compound & system & method & local spin population from Voronoi analysis [electrons] \\
\hline
diamond (carbon) & Be–vacancy complex (Be$_\text{C}$–V$_\text{C}$), charge -3, spin 1/2, about Cs symmetry, nucleus: C with 3 C at 1.49 to 1.52 Å, with the most spin, mean of 2 alike & r2SCAN on HSE06 geometries & 0.334 \\